DFT results

At the r²SCAN+D3(BJ) level, AgHgS (Ima2) shows a density of 7.532 g/cm³, a mean distance to the nearest neighbour of 2.493 Å, a lattice constant a of 7.653 Å and a mean distance from the Hg site to its 2 nearest neighbours of 2.667 Å.
At the MACE-MPA-0 (machine-learned potential) level, Ni5PbGe (P4/mmm) (remark: without LO-TO splitting) shows a highest zone-center phonon of 273 cm-1.
According to PET-OMat-S (machine-learned potential), Cu2PbSnSeTe3 (Ama2) has a lowest optical phonon at the zone centre (negative if imaginary) of 11.11 cm⁻¹.
According to r²SCAN+rVV10, TiRu₄NiAl₂ (R-3m) has a formation energy of -0.55 eV/atom.
According to HSE06, TaFe₄Au (F-43m) (remark: doubtful; without LO-TO splitting) has a highest zone-center phonon of 417 cm-1.
At the r2SCAN level, CdHgZn₄Se₆ (P3m1) shows a formation energy of -0.70 eV/atom.
At the HSEsol level, NbMn2Te6 (C2/m) (-0.8% biaxial strain in the (010) plane) shows a calculated band gap of 0.00 eV.
According to PBEsol+D3, In₂PAs (P3m1) has a calculated smallest direct gap of 0.160 eV.
According to MACE-MPA-0 (machine-learned potential), CsCuTlBi (R3m) (remark: without LO-TO splitting) has a highest zone-center phonon of 124 cm-1.
According to PET-OMat-S (machine-learned potential), ScInGaCoO₆ (R3) (remark: without LO-TO splitting) has a highest zone-center phonon of 633 cm-1.
At the r2SCAN level, Li₂MgY₃S₆ (C2/m) shows a density of 3.460 g/cm³, a mean distance to the nearest neighbour of 2.674 Å, a lattice constant a of 6.665 Å, a lattice constant b of 11.55 Å, a lattice constant c of 6.586 Å and a β of the conventional cell of 109.6 °.
According to MACE-MPA-0 (machine-learned potential), YSc4N5 (R-3m) (+1% uniaxial strain along [1-100]) has an energy relative to the unstrained cell of 1.316 meV/atom and a uniaxial stress, positive in tension of 3.462 GPa.
According to HSE06, Pb₅BeS₃Se₃ (P3m1) has a calculated band gap of 1.20 eV.
According to PBEsol, Sc₂FeZn₄Ge₂ (I4/mmm) (antiferromagnetic order between adjacent (101) planes) has a volume of 16.4 Å³/atom.
At the r2SCAN level, Ta₂Ge (I4/mmm) shows a bulk modulus of 197 GPa.
At the HSE06 level, Mg₄SiGeO₈ (F-43m) shows a calculated smallest direct gap of 5.997 eV.